Calculated properties

PBEsol ΔSCF on r2SCAN+rVV10 geometries run on hydroxylated h-La₂O₃(0001) with 10.0 OH nm⁻², In atom (in C2H6In; bonded to 2 C, and to 2 O of the surface) of the adsorbed product of the step O-H* + InMe3 → O-InMe2* + CH4, surface coverage 0.83 nm⁻² (remark: not checked against measurements; one of several forms of this termination; the surface is metastable, as it has a lower form; the product may have lower forms; a little less sure, as it converged slowly) finished: core-level In 3d5/2 binding-energy shift (relative to In bonded to 3 C in gaseous InMe3) = -2.37 eV
PBEsol ΔSCF on r2SCAN+rVV10 geometries run on clean (111) facet of bixbyite-structured In₂O₃, surface In atom (bonded to 4 O, and to 2 F of the adsorbate; 1.0 Å below the adsorbate-free surface's top heavy atom) beside reacted MoF6 (split into F5MoO (with O from the slab, on In) and F (on In)), surface coverage 0.56 nm⁻² (remark: its lab check passed, but had no case like this; other products may be lower) finished: core-level In 3d5/2 binding-energy shift (relative to the substrate's own line) = 0.42 eV
r2SCAN ΔSCF on r2SCAN+rVV10 geometries run on AlN(0001), with three F for every four top Al atoms, In atom (in C2H6In; bonded to 2 C, and to 2 F of the surface) of reacted InMe3 (split into C2H6In (on Al and F) and CH3 (on Al)), coverage 1.00 per nm² (remark: not checked against measurements; the slab has an unscreened polarization field; other products may be lower) finished: core-level In 3d5/2 binding-energy shift (relative to In bonded to 3 C in gaseous InMe3) = 1.35 eV, initial-state part of the In 3d5/2 shift (relative to In bonded to 3 C in gaseous InMe3) = 2.24 eV, final-state (screening) part of the In 3d5/2 shift (relative to In bonded to 3 C in gaseous InMe3) = -0.89 eV
r2SCAN ΔSCF on r2SCAN+rVV10 geometries run on bare amorphous Al2O3, In atom (in C2H6In; bonded to 2 C, and to 2 O of the surface) of reacted InMe3 (split into C2H6In (on O) and CH3 (on Al)), coverage 0.90 per nm² (remark: not checked against measurements; one small patch, and a learned potential made the glass; other products may be lower) finished: core-level In 3d5/2 binding-energy shift (relative to In bonded to 3 C in gaseous InMe3) = -0.04 eV, initial-state part of the In 3d5/2 shift (relative to In bonded to 3 C in gaseous InMe3) = 0.78 eV, final-state (screening) part of the In 3d5/2 shift (relative to In bonded to 3 C in gaseous InMe3) = -0.82 eV
PBEsol ΔSCF on r2SCAN+rVV10 geometries run on bare InP(110), surface In atom (bonded to 3 P, and to 2 F of the adsorbate; 2.4 Å below the adsorbate-free surface's top heavy atom) beside reacted ClF3 (split into Cl (on In and P), 2 × F (on In) and F (on P)), coverage 0.68 per nm² (remark: its lab check passed, but had no case like this; other products may be lower) finished: core-level In 3d5/2 binding-energy shift (relative to the substrate's own line) = 0.14 eV
PBEsol ΔSCF on r2SCAN+rVV10 geometries run on α-cristobalite SiO₂(101) slab with single (Q3) silanols at a coverage of 4.9 nm⁻², In atom (bonded to 3 Br, and to O of the surface) of intact adsorbed InBr3, surface coverage 0.61 nm⁻² (remark: not checked against measurements) finished: core-level In 3d5/2 binding-energy shift (relative to In bonded to 3 Br in gaseous InBr3) = -1.28 eV
r2SCAN ΔSCF on r2SCAN+rVV10 geometries run on clean TiN(100), In atom (bonded to 3 Cl) of intact adsorbed InCl3, surface coverage 0.86 nm⁻² (remark: not checked against measurements; partly dissociated, with a bond stretched by over 18%; a charge-transfer final state, so the main line may lie higher) finished: core-level In 3d5/2 binding-energy shift (relative to In bonded to 3 Cl in gaseous InCl3, after adding the adsorbate-free surface's work function) = -5.36 eV, final-state (screening) part of the In 3d5/2 shift (relative to In bonded to 3 Cl in gaseous InCl3, after adding the adsorbate-free surface's work function) = -1.77 eV